Computed values

Within DFT (r2SCAN), Ti<sub>3</sub>Mo<sub>2</sub>Pt [P4/mmm] (at 4 GPa) is found to have a mean atomic volume of 15.3 Å³/atom.
Th2NBiO [P3m1] was studied in DFT-PBEsol, where its mean density of states in a window of roughly ±0.2 eV centred on E<sub>F</sub> equals 0.297 states/eV per atom, its Hill-averaged shear modulus G<sub>H</sub> equals 53.25 GPa, its Hill Young's modulus E<sub>H</sub> equals 138.4 GPa, its stiffness matrix element C11 equals 175.9 GPa, its stiffness matrix element C12 equals 89.18 GPa and its stiffness matrix element C13 equals 82.75 GPa.
Within hybrid DFT (HSE06), BeO [P4<sub>2</sub>/mnm] (remark: without LO-TO splitting) is found to have a top zone-centre optical mode of 1000 cm-1. Experimentally, BeO (bromellite, P63mc) has a highest zone-centre phonon of 1097 cm⁻¹ (Raman).
Na2PbCdCl6 [R3] was studied in PBEsol+D3, where its mean atomic volume equals 24.9 Å³/atom.
MgZn<sub>4</sub>Se<sub>5</sub> [I-4m2] was studied in DFT-PBEsol, where its softest optical mode frequency at q = 0 (negative if unstable) equals 45.78 cm-1, its relative permittivity ε<sub>r</sub> (electronic contribution, averaged over directions) equals 6.793, its direction-averaged n(0) equals 2.606 and its n<sub>e</sub> − n<sub>o</sub> equals -0.032.
CaGa2Sb2O7 [R32] was studied in MACE-MPA-0 (machine-learned potential), where its bulk modulus B<sub>0</sub> equals 55 GPa.
Within SevenNet-l3i5 (machine-learned potential), LiLa<sub>2</sub>C<sub>3</sub>O<sub>9</sub>F [P-6m2] is found to have a mean atomic volume of 12.1 Å³/atom.
Within DFT-PBEsol, TiNbGe [Pmmn] (on the lattice of TiMoGe) is found to have a mean density of states in a window of roughly ±0.2 eV centred on E<sub>F</sub> of 0.736 states/eV per atom, a polarization-averaged intraband plasma energy of 3.938 eV and a direction-averaged resistivity scaling figure of merit (ρ<sub>0λ</sub>) of 12.34 10⁻¹⁶ Ω m².
Within DFT-PBEsol, Ba<sub>3</sub>O<sub>2</sub>Se [P-3m1] is found to have a softest optical mode frequency at q = 0 (negative if unstable) of 37.56 cm-1, a relative permittivity ε<sub>r</sub> (electronic contribution, averaged over directions) of 5.158 and a direction-averaged n(0) of 2.271.
Within Stillinger-Weber (force field), ZnTe [I4/m] is found to have a highest zone-center phonon frequency of the computed cell of 283.6 cm-1.
YScIn<sub>2</sub>N<sub>4</sub> [C2/m] was studied in MACE-MPA-0 (machine-learned potential), where its E<sub>f</sub> equals -0.76 eV per atom.
AlN [R3m] (+1.6% uniaxial strain along [0001], other dimensions held) was studied in DFT (r2SCAN), where its mean nearest-neighbour distance equals 1.896 Å, its shortest bond length from N to its first coordination sphere equals 1.894 Å and its longest N bond length in the first coordination shell equals 1.917 Å.